First-principles data

The reaction O-H* + Zr(NMe2)4 → O-Zr(NMe2)3* + HNMe2 (Zr(NMe2)4 = tetrakis(dimethylamido)zirconium) on a-Al₂O₃ with a surface OH coverage of 7.2 per nm² (slab cell with a surface area of 1.11 nm²) was studied in ωB97M-V//r²SCAN+rVV10 (remark: not checked against measurements; one patch of a glass that a learned potential made; the slab has a lower form), where its reaction energy to the adsorbed products, relative to the separated reactants equals -3.16 eV, its energy of the separated products relative to the separated reactants equals -2.72 eV and its energy required to desorb the gaseous product equals 0.44 eV.
A Hf interstitial (Hfᵢ) in diamond cubic Si (space group #227) (charge 0, spin 1, about C3v symmetry, nucleus: Si with 4 Si at 2.32 to 2.49 Å and 1 Hf at 2.47 Å, 2.47 Å from the atom with the most spin) was studied in r²SCAN on HSE06 geometries (remark: the ground state is unsure; sensitive to the k-mesh), where its ∫(ρ↑ − ρ↓) dV over the atom's Voronoi cell equals 0.036 electrons.
Within ωB97M-V//r²SCAN+rVV10, the reaction O-H* + HfCp2Me2 → O-Hf(C5H5)2Me* + CH4 (HfCp2Me2 = bis(cyclopentadienyl)dimethylhafnium) at a full inhibitor layer of acetylacetone (enol) (bound by Hacac + OH* → C5H7O2* + H2O; 3.3 per nm²) on a-HfO₂ with a surface OH coverage of 6.7 per nm² (slab cell with a surface area of 1.19 nm²) (remark: not checked against measurements; a surface atom is drawn up, over an unknown barrier; an unconfirmed saddle; one patch of a glass that a learned potential made) is found to have an ETS − E(separated reactants) of 1.89 eV, an activation energy from the adsorbed state of 2.64 eV and an inhibitor-induced shift in transition-state energy (inhibited minus uninhibited surface, each at its best site) of 2.22 eV.
Within optB88-vdW//r²SCAN+rVV10, HfCl4 adsorbed on a full inhibitor layer of trimethoxy(phenyl)silane (bound by SiPh(OMe)3 + H* → SiC8H11O2* + CH4O; 2.1 per nm²), less one molecule per cell, on a-SiO₂ with a surface OH coverage of 4.1 per nm² (slab cell with a surface area of 1.45 nm²) (remark: not checked against measurements; one patch of a glass that a learned potential made; the reference layer relaxed to a lower form; the slab has a lower form) is found to have a molecular E_ads, negative for exothermic adsorption of -1.46 eV.
gaseous ZrCl3(OiPr) (name: trichloro(isopropoxo)zirconium) was studied in binary-encounter-Bethe (BEB) theory on Hartree-Fock orbitals with an ωB97M-V threshold (remark: not checked against measurements; Hartree-Fock's electronic state may differ from DFT's), where its total electron-impact ionization cross section at 100 eV equals 21.3 Å², its total electron-impact ionization cross section at 200 eV equals 16.9 Å², its total electron-impact ionization cross section at 500 eV equals 9.95 Å² and its total electron-impact ionization cross section at 1000 eV equals 6.03 Å².
An I atom (in HfI3; bonded to Hf; accepting an H bond from N; one of 3 alike) of the adsorbed product of the step N-H* + HfI4 → N-HfI3* + HI on (0001) face of beta-Si₃N₄ bearing 6.0 NH₂ and 6.0 NH species per square nanometre (areal coverage of 0.67 per square nanometer) was studied in r²SCAN ΔSCF on r²SCAN+rVV10 geometries (remark: its lab check passed, but had no case like this; the product may have lower forms), where its I 3d5/2 binding energy (referenced to the vacuum level of the adsorbate-free surface, calibrated to one measured line) equals 622.40 eV.
Within DFT-r2SCAN, Ag_Ni at the Σ5 (310)[001] STGB of CsCl-type NiAl (area per solute atom of 0.78 nm²) (remark: not checked against measurements; the host has moments that may be an artifact) is found to have a Rice-Wang strengthening energy per solute atom (positive = strengthening, negative = embrittling), solute left at its as-cleaved site of -0.34 eV, an areal change in separation energy caused by the solute, with no solute rearrangement to other sites on the fracture surface of -0.07 J m⁻² and an energy to transfer the solute from a substitutional site in bulk NiAl to the free-surface site where cleavage leaves it of -1.15 eV.
Aniline adsorbed on a-InGaZnO₄ with a surface OH coverage of 6.9 per nm² (supercell area 1.16 nm², p_gas = 10 Pa) was studied in transition-state theory on HSE06-D3(BJ)//r²SCAN+rVV10 (remark: not checked against measurements; one patch of a glass that a learned potential made; the slab has a lower form), where its log₁₀ of the equilibrium fractional surface coverage of the undissociated molecule at 250 °C, reactions excluded equals -3.7.
A Ga atom (bonded to 5 O; to 4 O without the defect; 3.58 Å from the defect) at an O vacancy (charge +2; the missing O was bonded to 2 In, 1 Ga and 1 Zn; nearest metals Ga at 2.1 Å, In at 2.3 Å, Zn at 2.5 Å, In at 2.7 Å and Ga at 3.6 Å) in amorphous In-Ga-Zn-O (In:Ga:Zn = 1:3:2) was studied in DFT-r2SCAN (remark: such values missed their lab check; a learned potential made the glass; includes a lasting rearrangement of the glass), where its C_Q(⁷¹Ga) equals -18.7 MHz and its asymmetry parameter η of the electric field gradient tensor equals 0.45.
Hf₀.₅Zr₀.₅O₂ (polar orthorhombic Pca2₁) doped with Sr on 3.12% of the cation sublattice and charge-balanced by vacancies on 1.56% of O sites ((001) film, biaxial strain ε = +3%, one quasi-random cation arrangement in a Zr₁₆Hf₁₅SrO₆₃ cell) was studied in r²SCAN+rVV10 (remark: not checked against measurements), where its mean static k value at fixed strain equals 27.8, its through-thickness static dielectric constant at fixed strain equals 29.3, its average ion-clamped dielectric constant ε∞ equals 4.81, its static dielectric tensor component ε11 at fixed strain, with 1 along the long axis a equals 21.8, its κ along b (static, fixed strain) equals 32.2 and its static k value along the polar c axis at fixed strain equals 29.3.
Within scalar-relativistic LDA, an isolated neutral Si–Se atom pair (lowest potential curve found, separated-atom asymptote set to zero) (remark: not checked against measurements) is found to have a pair interaction energy at an interatomic distance of 0.2 Å of 9007.2 eV, a pair interaction energy at an interatomic distance of 0.25 Å of 5620.4 eV, a pair interaction energy at an interatomic distance of 0.3 Å of 3648.5 eV, a pair interaction energy at an interatomic distance of 0.35 Å of 2469.3 eV, a pair interaction energy at an interatomic distance of 0.4 Å of 1742.8 eV and a pair interaction energy at an interatomic distance of 0.45 Å of 1277.2 eV.
Within a mean-field microkinetic model on RPBE//rev-vdW-DF2 (worse than guessing on published processes), IrSi growth on Si-terminated IrSi(011) (unit cell with b < a < c) by thermal ALD with IrH(PF₃)₄ dosed first and SiH₄ second (doses: 10 Pa for 2 s then 100 Pa for 10 s, with 5 s purges) (remark: this model missed its lab check; growth from the precursor alone may be false; saturation is unsure, as dense layers rebuild the surface; no growth of IrSi; that may be false, as this functional puts deposition too far uphill; not yet steady) is found to have a net growth per cycle (GPC) of Ir at 100 °C of 0.00 atoms/nm² and a net growth per cycle (GPC) of Si at 100 °C of 0.012 atoms/nm².